Computed values

VSnS2Se2 (space group Pm), at 6 GPa by PBEsol+SOC → total magnetic moment per atom 0.13 Bohr magnetons per atom
Pb₃SnSTe₃ (space group R3m), -1% uniaxial strain along [0001] by DFT-HSE06 → mean atomic volume 31.7 A^3/atom
Mg₄S₃Te (space group Cm) by DFT-r2SCAN → mean atomic volume 25.1 A^3/atom
Pb₃Bi₂S₆ (space group R3̄m), on the lattice of Pb3Bi2Se6 by DFT-HSE06 → computed direct gap Eg,dir 1.196 eV
YCo₃B₂ (space group P6/mmm), at 5 GPa by HSEsol → lowest Γ-point phonon frequency excluding acoustic modes (imaginary reported as negative) 178.1 cm⁻¹
Ni₄GeSi (space group P4/mmm) by MACE-MPA-0 (machine-learned potential) (remark: doubtful: it relaxed to a cell whose proportions differ from the given one's by over 8%) → mean atomic volume 13.1 A^3/atom
TiNb₄ (space group R3̄m) by WC → computed band gap Eg 0.00 eV
Cs₃TaSe₂Po₂ (space group Fmm2) by DFT-PBEsol (remark: without LO-TO splitting) → ω_max(Γ) 282 cm⁻¹
PtN2 (space group Pa-3), +2.4% biaxial strain in the (001) plane by DFT-r2SCAN → computed band gap Eg 1.18 eV
Sn₂SSeTe₂ (space group P3m1) by HSEsol → computed band gap Eg 0.00 eV
In2GeS (space group R-3m) by PET-MAD-S 1.6 (machine-learned potential) → E_form -0.19 eV per atom
CsScS2 (space group P63/mmc) by r2SCAN+D3(BJ)-ATM → lowest Γ-point phonon frequency excluding acoustic modes (imaginary reported as negative) 50.12 cm⁻¹, average electronic part of the relative permittivity 5.358, orientationally averaged refractive index in the long-wavelength limit 2.315, ne − no -0.195
Ta2Nb2CN (space group P3m1), +1% biaxial strain in the (0001) plane by r2SCAN+SOC → mean atomic volume 13.9 A^3/atom
ScInCO (space group R3̄m) by DFT-r2SCAN → mean atomic volume 13.9 A^3/atom
PdZnF₆ (space group R3̄) by GW (G0W0 from r2SCAN) → computed band gap Eg 4.46 eV
rhombohedral Sb2Te3 (space group R-3m) by r2SCAN+rVV10 → computed band gap Eg 0.28 eV [measured: band gap 0.3 eV (rhombohedral)]
Y₃CuSnS₇ (space group P6₃), +3% biaxial strain in the (0001) plane by DFT-r2SCAN → relative change in the (0001) interplanar spacing -3.970 %
chalcopyrite ZnSnN₂, at 5 GPa by SevenNet-l3i5+D3(BJ) (machine-learned potential) (remark: without LO-TO splitting) → ω_max(Γ) 679 cm⁻¹
Sr2MgBi2 (space group Cmc21) by DFT-r2SCAN → mean atomic volume 36.0 A^3/atom
MgZnSi₂O₆ (space group I222) by DFT-PBEsol → E_form -2.55 eV per atom
Hg₃ZnSeS₂Te (space group Cm) by DFT (LDA) (remark: doubtful: it includes the strain energy of another functional's geometry) → E_form -0.27 eV per atom
BaSrSc₂Se₆ (space group Cm), on the lattice of BaSrSc2Te6 by DFT-r2SCAN → lowest Γ-point phonon frequency excluding acoustic modes (imaginary reported as negative) -61.37 cm⁻¹, average electronic part of the relative permittivity 4.963, orientationally averaged refractive index in the long-wavelength limit 2.228
PbHg₄Se₂Te₃ (space group I4̄m2) by PET-MAD-S 1.6 (machine-learned potential) → mean atomic volume 35.3 A^3/atom
RbYSnBr₆ (space group P312) by DFT-r2SCAN → mean atomic volume 40.2 A^3/atom